Simulation summary

At the rev-vdW-DF2 on r2SCAN+rVV10 geometries level, the reaction Si-CH3 + CH3OH → Si-OCH3 + CH4 of one molecule with one Si-CH3 bond in amorphous carbon-doped silicon oxide (SiCOH) with a methyl/Si molar ratio of two thirds (represented by Si27C18O45H54) (at one 1.83 Å bond picked for a low transition state, with the attacked Si bonded to 3 O and 1 C, and the leaving C to 3 H and 1 Si at angles of 111°, 111° and 111° to the bond) (remark: barely checked against measurements; the glass is a bond-switching model; probably about 0.2 eV too low, to judge by coupled cluster on molecules) shows a transition-state energy (relative to the free gas and the empty glass) of 1.50 eV and an activation barrier (from the molecule's lowest state beside the bond) of 1.97 eV. According to ωB97M-V//r2SCAN+rVV10, the reaction O-H* + MoO2Cl2 → O-MoO2Cl* + HCl at a full inhibitor layer of benzotriazole (bound by benzotriazole + OH* → C6H4N3* + H2O; 2.1 per nm²) on amorphous SiO2 with 4.1 OH per nm² (1.45 nm² cell) (remark: not checked against measurements; one patch of a glass that a learned potential made; the slab has a lower form) has a transition-state energy (relative to the separated reactants) of 0.34 eV, an activation barrier (from the adsorbed state) of 1.38 eV, a reaction energy (from the separated reactants to the adsorbed products) of -0.21 eV and a reaction energy (from the separated reactants to the separated products) of 0.21 eV. According to rev-vdW-DF2//r2SCAN+rVV10, the reaction Hf(NMe2)4 → Hf(NMe2)3* + NMe2* (Hf(NMe2)4 = tetrakis(dimethylamido)hafnium) at a full inhibitor layer of aniline (bound by aniline → aniline*; 1.8 per nm²) on bare (111) face of platinum (1.67 nm² cell) (remark: not checked against measurements; an unconfirmed saddle; the inhibitors move aside, over an unknown barrier) has a transition-state energy (relative to the separated reactants) of 0.57 eV, an activation barrier (from the adsorbed state) of 1.57 eV and a shift of the transition-state energy by the inhibitor (inhibited less uninhibited surface, each at its best site) of 3.13 eV. According to r2SCAN+rVV10, the reaction N-H* + Hf(NO3)4 → N-Hf(NO3)3* + HNO3 on AlN(0001), with NH2 on three in four of the top Al atoms and NH3 on the rest (1.00 nm² cell) (remark: this method missed its lab check on barriers; a higher saddle may lie on the way; the polar slab has an unscreened field) has a transition-state energy (relative to the separated reactants) of 0.98 eV. According to rev-vdW-DF2//r2SCAN+rVV10, the reaction O-[C4H12NSi]* + Mo(NMe2)4 → O-Mo(NMe2)3* + [C4H12NSi]NMe2 (Mo(NMe2)4 = tetrakis(dimethylamido)molybdenum) at a full inhibitor layer of bis(dimethylamino)dimethylsilane (bound by SiMe2(NMe2)2 + H* → SiC4H12N* + C2H7N; 1.8 per nm²), less one molecule per cell, on amorphous Al2O3 with 7.2 OH per nm² (1.11 nm² cell) (remark: not checked against measurements; from a constrained structure, not a true saddle; one patch of a glass that a learned potential made; the slab has a lower form; the true top may be higher) has a transition-state energy (relative to the separated reactants) of 1.57 eV. At the r2SCAN+rVV10 level, the reaction C2H5O* + H2O → EtOH + OH* at a full inhibitor layer of ethanol (bound by EtOH → C2H5O* + ½ H2; 5.7 per nm²) on bare Ru(0001) (1.57 nm² cell) (remark: this method missed its lab check on layers' densities and losses; a barrierless path may exist) shows a transition-state energy (relative to the separated reactants) of -0.49 eV. At the ωB97M-V//r2SCAN+rVV10 level, the reaction [C2H3O2]* + HfCp2Cl2 → Cl* + [C2H3O2]Hf(C5H5)2Cl* (HfCp2Cl2 = dichlorobis(cyclopentadienyl)hafnium) at a full inhibitor layer of acetic acid (bound by AcOH + OH* → C2H3O2* + H2O; 6.7 per nm²) on a-HfO2 with a surface OH coverage of 6.7 per nm² (1.19 nm² cell) (remark: not checked against measurements; a higher saddle may lie on the way; an unconfirmed saddle; one patch of a glass that a learned potential made) shows a transition-state energy (relative to the separated reactants) of 0.30 eV and an activation barrier (from the adsorbed state) of 1.36 eV. At the rev-vdW-DF2//r2SCAN+rVV10 level, the reaction Mo(cht)(CO)3 → Mo(cht)(CO)2* + CO* (Mo(cht)(CO)3 = tricarbonyl(cycloheptatriene)molybdenum) at a full inhibitor layer of butanethiol (bound by BuSH → C4H9S* + ½ H2; 5.9 per nm²), less one molecule per cell, on bare (110) face of molybdenum (1.54 nm² cell) (remark: not checked against measurements; a higher saddle may lie on the way; from a constrained structure, not a true saddle; other bonds change too; the inhibitors move aside, over an unknown barrier; the top may be a constrained point on the way into the layer) shows a transition-state energy (relative to the separated reactants) of 1.93 eV and a shift of the transition-state energy by the inhibitor (inhibited less uninhibited surface, each at its best site) of 6.87 eV.